Simulation summary

When Lu on Hf's site next to W on Hf's site in monoclinic HfO2 [P21/c] (in its lowest form at each charge) is calculated with DD-r2SCAN (remark: the supercell may bias an open shell's anisotropy; not checked against measurements), the lowest principal elastic dipole moment at charge 0 (positive sign: defect expands the lattice) is -0.3 eV, the intermediate principal elastic dipole component, charge 0 (sign convention: positive = expansive) is 0.4 eV and the maximum eigenvalue of the elastic dipole tensor P_ij for q = 0 (positive = expansive) is 0.9 eV.

When vacancy-mediated Cu diffusion in NiSi2 [No. 225] (Ni-substitutional, in a pair with V_Ni, rich limits at Δμ_i = 0 or zero vacancy formation energy, whichever is reached first, without other compounds) is calculated with PBEsol on r2SCAN geometries (remark: the same calculation in r2SCAN missed its lab check; an upper bound; diffusion in real samples may be far faster), the Q with thermal equilibrium vacancies (Ni-rich limit) is 5.48 eV and the Q with thermal equilibrium vacancies (Si-rich limit) is 4.13 eV.

We ran ωB97X-D3(BJ) on the gas-phase reaction Ti(N(CH3)2)4 + SiH3NHSiH3 → Ti(N(SiH3)2)(N(CH3)2)3 + HN(CH3)2 (second reactant: a molecular model of an imide bridge; surface modeled: silicon nitride) and found that its singlet TS entropy with respect to the isolated reactants (step 2 of 2, 298 K, 1 bar) is -210.6 J/(mol K) and its ΔZPE‡ relative to separated reactants (singlet path, step 2 of 2) is 8.6 kJ/mol.

We ran one-shot HSE06 on r2SCAN+rVV10 orbitals and geometries on a free-standing ZrO2 slab (parent phase: monoclinic P21/c, orientation: (001), cation layers: 6) (2×1 cell, bare, 1 Al_Zr + 1 H_i per 54 Å² cell, dopants in the outermost cation layer) (remark: not checked against measurements; includes a lasting rearrangement of the host; the k-mesh can miss a band edge) and found that its ionization energy of the surface near the dopants is 7.79 eV, its E_vac − E_VBM at the far surface is 8.41 eV, its dopant-side electron affinity is 2.72 eV, its far-side electron affinity is 3.34 eV and its calculated E_g (counting any surface states) is 5.07 eV.

When N2O(ads) → NO(ads) + N(ads) on Ru(0001) with 0.6 nm⁻² of preadsorbed para-cymene (1.59 nm² cell, cymene: p-cymene) is calculated with harmonic transition-state theory on r2SCAN+rVV10//rev-vdW-DF2 (remark: the same calculation in rev-vdW-DF2 missed its lab check on clean surfaces' barriers), the log10 of the forward rate coefficient in s⁻¹ at 200 °C is 11.8, the log10 of the forward rate coefficient in s⁻¹ at 300 °C is 12.0, the log10 of the forward rate coefficient in s⁻¹ at 400 °C is 12.1 and the log₁₀(k_−1/s⁻¹), reverse step, per site with θ = 1 for each reacting adsorbate, T = 300 °C is -8.4.

When the reaction MoF5* → MoF4* + F* on Si-terminated tetragonal MoSi2(112) precovered with 6.5 CH3 per nm² (supercell area of 1.24 nm²) is calculated with optB88-vdW//rev-vdW-DF2 (remark: the same calculation in rev-vdW-DF2 missed its lab check on clean surfaces' barriers; the layer has a lower arrangement that the search missed; the saddle has no imaginary mode on a rigid slab; the surface itself rearranges; the layer rearranges into a higher form than its reference, and a lower one may exist; may include a further rebuilding of the surface), the E_a,app (from the gas-phase reactant) is -0.82 eV and the transition-state energy relative to that on the clean surface, both referenced to the gas phase is 1.90 eV.

When a Zn atom (bonded to 4 O; to 5 O without the defect; 2.40 Å from the defect) at an O vacancy holding one H (charge -1; as H on metal; the missing O was bonded to 1 In, 1 Ga and 1 Zn; nearest metals Ga at 1.7 Å, In at 2.2 Å, Zn at 2.4 Å, Zn at 3.1 Å and Zn at 3.2 Å) in In-Ga-Zn oxide (amorphous, 1:1:2 metal atomic ratio) is calculated with DFT-r2SCAN (remark: such values missed their lab check; a learned potential made the glass; it may ionize in a larger cell; metals trap two of the electrons, and in HSE06 such forms are almost never as stable as charge +1), the ⁶⁷Zn quadrupolar coupling constant C_Q is 34.8 MHz and the EFG asymmetry parameter η is 0.57.

We ran PBEsol ΔSCF on r2SCAN+rVV10 geometries on a Hf atom (in C11H25HfN3; bonded to 3 N and 5 C, and to O of the surface) of reacted HfCp(NMe2)3 (turned into C11H25HfN3 (with H2 from the slab, on O)) on hydroxyl-terminated beta-Ga2O3 (010) surface carrying 5.8 OH/nm² at terminal sites and 5.8 OH/nm² at bridging sites (areal coverage of 0.73 per square nanometer) (remark: its lab check passed, but had no case like this; its calibration, in a metal, may not carry over; other products may be lower; less sure for a transition metal in a compound) and found that its Hf 4f7/2 core ionization energy (relative to the vacuum level of the surface with no adsorbate, calibrated using one experimental peak) is 20.81 eV.

We ran binary-encounter-Bethe (BEB) theory on Hartree-Fock orbitals with an ωB97M-V threshold on gaseous AlMe2(NCO) (name: (isocyanato)dimethylaluminium) (remark: this method missed its lab check) and found that its maximum of the total ionization cross section σ_ion(E) for electron collisions is 12.5 Å².

When a Zn atom (neighbours O at 1.91, 1.99 and 2.05 Å; H at 1.69 Å; nearest metal Ga at 2.89 Å; 1.69 Å from the defect) at an O vacancy holding one H (charge -1; as H on metal; the missing O was bonded to 1 Ga and 3 Zn; nearest metals Ga at 1.6 Å, Zn at 1.7 Å, Zn at 2.1 Å, Zn at 2.2 Å and Zn at 3.0 Å) in amorphous ternary oxide containing gallium and zinc in a mole ratio of 1 to 5 is calculated with DFT-r2SCAN (remark: not checked against measurements; a learned potential made the glass; it may ionize in a larger cell; metals trap two of the electrons, and in HSE06 such forms are almost never as stable as charge +1; without the cell's charged background, about 0.2 eV higher per unit of positive charge; with the core hole its sign may differ), the initial-state Zn 1s core-level binding energy shift relative to the Zn average in the defect-free film is 0.60 eV and the defect-induced initial-state shift in the Zn 1s binding energy of the same atom is 0.00 eV.

We ran HSE06 on r2SCAN geometries on an In atom (with a share of the trapped electrons; neighbours O at 2.13, 2.19, 2.21 and 2.24 Å; nearest metal In at 2.87 Å; 4.19 Å from the defect) at interstitial H (charge -1; as a hydroxyl; nearest metals In at 2.5 Å, In at 2.5 Å, Zn at 2.5 Å, In at 2.8 Å and In at 3.0 Å) in In-Ga-Zn oxide (amorphous, 4:1:1 metal atomic ratio) (remark: such values missed their lab check, which had only other elements; a learned potential made the glass; metals trap two of the electrons, and in HSE06 such forms are almost never as stable as charge +1; includes a lasting rearrangement of the glass; the sign means little, as η is near 1) and found that its C_Q (e²qQ/h) of ¹¹⁵In is -136 MHz and its EFG asymmetry parameter η is 0.89.

When an ordered monolayer of the thiol C12H26S (R-SH → RS* + ½ H2, R = dodecyl) on adsorbate-free NiAl(110) (4.33 molecules per square nanometre, with 1 in the computational cell) is calculated with r2SCAN+rVV10 on rev-vdW-DF2 geometries (remark: this kind of calculation missed its lab check; such changes were mostly too negative), the WF shift vs. uncoated substrate is -1.41 eV.

When Fe on La's site in hexagonal La2O3 [P-3m1] (net spin 6 μB at charge +1 and 5 μB at charge 0) is calculated with HSE06 + one-dimensional multiphonon theory (remark: the host also self-traps holes; from an extrapolated curve; such values missed their lab check badly, and real capture can be far faster), the direct multiphonon hole capture cross-section at 300 K, charge state 0 is 2.7e-15 cm², the direct multiphonon hole capture cross-section at 150 K, charge state 0 is 3.3e-15 cm², the direct multiphonon hole capture cross-section at 450 K, charge state 0 is 2.3e-15 cm², the C_p (300 K, direct multiphonon capture, defect charge q = 0 before capture) is 2.1e-08 cm³/s and the E_a(σ_p) near 300 K, q = 0 before capture is -0.01 eV.

We ran TASK on r2SCAN geometries on Fd-3m Si with [Mn_Si] = 1.5×10²¹ cm⁻³ (3.12% of lattice sites) (neutral dopants arranged periodically, fixed undoped r2SCAN cell, without spin-orbit interaction) (remark: not checked against measurements; its carriers are neither clearly free nor bound; the valence band edge is ill-defined) and found that its doping-induced energy shift of the lowest VBM sublevel, majority spin is -0.612 eV, its spectral weight w of the lowest-lying sublevel of the majority-spin valence-band edge is 41 %, its dopant-induced shift ΔE of the second-lowest sublevel of the majority-spin valence-band edge is 0.892 eV and its majority-spin spectral weight carried by the second-lowest level arising from the splitting of the valence band maximum (VBM) is 53 %.

We ran DFT-HSE06 on a defect pair of a N-for-O substitution and an Y-for-Al substitution in alpha-Al2O3 [No. 167] (charge 0, spin 1/2, about C1 symmetry, nucleus: Y with 5 O at 2.06 to 2.28 Å and 1 N at 2.31 Å, part of the defect, 2.31 Å from the atom with the most spin) and found that its local spin population from Voronoi analysis is 0.027 electrons, its s contribution to the site's PAW-sphere spin magnetisation is 0.005 electrons, its l = 1 component of the spin population in the atom's PAW sphere is 0.034 electrons, its integrated d spin density inside the atomic PAW sphere is 0.020 electrons and its atomic f spin population ρ_f (PAW sphere) is 0.008 electrons.

We ran PBEsol at r2SCAN's lattice on a defect pair of an As-for-N substitution and a B-for-Ga substitution in GaN (charge +2, C1 symmetry, local vibrational mode: the 3rd highest of 8, mostly of atoms other than the defect's B) (remark: may lie within the host's longitudinal optical band) and found that its mode frequency (harmonic) is 752 cm^-1.

We ran rev-vdW-DF2//r2SCAN+rVV10 on the reaction Sn(OCH3)2* + 2 F* → Sn vacancy + SnF2(OCH3)2(g) at a top Sn atom (originally bonded to 5 O and 1 F) on fluorinated rutile SnO2(110) (9.3 F/nm²) (1.29 nm² supercell) (remark: not checked against measurements; a state may be metastable; its electronic state is in doubt; sensitive to the slab's thickness) and found that its E_des of the etch product is 3.37 eV.

We ran DFT-PBEsol on Sb migration by the interstitial mechanism in rutile GeO2 [P42/mnm] (path: the lowest for long-range travel, charge +3) (remark: not checked against measurements) and found that its activation barrier for hopping is 2.12 eV.

We ran ωB97X-D3(BJ) on the gas-phase protolysis TaH2(CH3O)Cp2 + CH3OH → TaH(CH3O)2Cp2 + H2 and found that its newly formed Ta–O bond distance in product 1 is 1.99 Å, its Mayer bond order between the newly bonded Ta and O atoms in the first product is 0.96, its first product's Hirshfeld charge on tantalum is 0.55 e, its r(H-H) for the newly formed bond in product 2 is 0.76 Å and its Mayer bond order of the new H-H bond in the second product is 1.00.

When substitutional Rh in W [No. 229] is calculated with PBEsol on r2SCAN geometries (remark: not checked against measurements), the solution energy of Rh relative to bulk Rh is 0.89 eV.

We ran PBEsol + harmonic transition-state theory on rescaled r2SCAN geometries and vibrations on interstitial F (F_i) diffusion in Si3Ti5 [No. 193] (slowest diffusion direction, parallel to the (001) plane) (remark: not checked against measurements) and found that its log₁₀[D(100 °C)/(m² s⁻¹)] is -62.9, its log₁₀[D(400 °C)/(m² s⁻¹)] is -37.5, its log₁₀[D(800 °C)/(m² s⁻¹)] is -25.6, its Arrhenius activation energy E_a of diffusion at 400 °C is 4.24 eV and its log₁₀[D₀/(m² s⁻¹)] at 400 °C is -5.7.

We ran PBEsol on r2SCAN geometries on vacancy-mediated Ru diffusion in SiTi [No. 62] (on the Ti site, paired with a V_Ti, axes b < c < a) (remark: not checked against measurements; activation energies built on it missed their lab check) and found that its migration energy along [010] is 3.29 eV, its E_m (3D), upper bound is 3.78 eV and its highest transition-state energy among the impurity hops, referenced to the ground-state impurity–vacancy complex is 2.76 eV.

When a vacuum-separated Hf0.5Zr0.5O2 (011) slab containing 8 cation planes and constructed from the non-centrosymmetric orthorhombic structure (space group Pca2_1) ([001] polar axis, Hf and Zr on alternating atomic planes, adsorption of 1 H2O per face plus transfer of 1 H⁺ from the positive to the negative face in each 37 Å² cell) is calculated with r2SCAN+rVV10 (remark: not checked against measurements; the bare film is only metastable), the H2O adsorption energy per cell relative to the bare film (negative = favorable) is -4.723 eV.

When an O atom (bonded to 3 In and 1 Ga; 3.54 Å from the defect) at interstitial H (charge +1; as a hydroxyl; nearest metals In at 2.6 Å, In at 2.6 Å, In at 2.6 Å, In at 2.8 Å and In at 3.2 Å) in amorphous ternary oxide containing indium and gallium in a mole ratio of 3 to 1 is calculated with DFT-r2SCAN (remark: not checked against measurements; a learned potential made the glass; includes a lasting rearrangement of the glass; without the cell's charged background, about 0.2 eV higher per unit of positive charge; with the core hole its sign may differ), the initial-state O 1s core-level binding energy shift relative to the O average in the defect-free film is 0.76 eV and the defect-induced initial-state shift in the O 1s binding energy of the same atom is 0.28 eV.

When gaseous Si(CH2tBu)(OMe)3 (name: trimethoxy(neopentyl)silane) is calculated with binary-encounter-Bethe (BEB) theory on G0W0 levels//ωB97X-D3(BJ) (remark: not checked against measurements), the total electron ionization cross section at 12 eV is 0.539 Å², the total electron ionization cross section at 15 eV is 3.33 Å², the total electron ionization cross section at 20 eV is 10.2 Å², the total electron ionization cross section at 30 eV is 20.7 Å², the total electron ionization cross section at 50 eV is 29.6 Å² and the total electron ionization cross section at 70 eV is 31.8 Å².

We ran ωB97M-V without VV10//ωB97X-D3(BJ) on gaseous Ni(CO)2(NCMe) (name: (acetonitrile)dicarbonylnickel) and found that its permanent dipole moment is 2.69 D.

When the reaction Si-C + H2S → Si-SH + H-C of one molecule with one Si-C bond in hydrogenated amorphous silicon carbide (SiC:H) with 42% H (modelled as Si40C44H60) (at one 1.9 Å bond picked as typical, with the attacked Si bonded to 4 C, and the leaving C to 2 H and 2 Si at angles of 106°, 108° and 109° to the bond) is calculated with r2SCAN+rVV10 (remark: this method missed its lab check on reaction energies; the glass is a bond-switching model), the overall reaction energy from the free gas molecule and guest-free glass to the product (negative if downhill) is 2.27 eV.

We ran DFT-r2SCAN on an O atom (bonded to 2 In, 1 Ga and 1 Zn; 3.04 Å from the defect) at interstitial H (charge -1; as H on metal; nearest metals In at 1.8 Å, Zn at 2.7 Å, In at 2.9 Å, In at 3.3 Å and Ga at 3.3 Å) in In-Ga-Zn oxide (amorphous, 10:1:1 metal atomic ratio) (remark: not checked against measurements; a learned potential made the glass; the structure isn't a minimum in HSE06; usually not the lowest form at this charge; without the cell's charged background, about 0.2 eV higher per unit of positive charge; with the core hole its sign may differ) and found that its initial-state O 1s core-level binding energy shift relative to the O average in the defect-free film is 0.19 eV and its defect-induced initial-state shift in the O 1s binding energy of the same atom is -0.40 eV.

When an excess oxygen atom in a-WSi2 (mean across supercells) is calculated with DFT-r2SCAN (remark: not checked against measurements; the glass itself settled at a site, which makes this unsure; the glass itself settled at a saddle, which makes this unsure; a learned potential made the glass), the ZPE contribution to the diffusion activation energy is -0.03 eV.

When P substituting for As at the As core of a 30° Shockley partial in AsGa [No. 216] (Burgers vector 1/6⟨112⟩, line along ⟨110⟩, glide plane (111), core structure: glide set, with its core atoms paired along the line, one defect per 16.0 Å of line) is calculated with DFT-r2SCAN (remark: this method missed its lab check in Si), the defect–dislocation binding energy for q = 0, positive for attraction is 0.11 eV.

We ran r2SCAN+rVV10 on the ligand transfer O* + TaF5 → O-TaF4* + F*, which hands F to a top Zn atom (originally bonded to 3 O) on bare wurtzite ZnO(10-10) (1.34 nm² cell) and found that its change in zero-point energy on adsorption, before reaction is 0.03 eV and its ZPE(product) − ZPE(separated reactants) is 0.02 eV.

We ran ωB97X-D3(BJ) on gaseous Cr(CO)5(PH3)⁺ (doublet, cation of: pentacarbonyl(phosphine)chromium) and found that its ∠(C–Cr–P)_max is 178 °.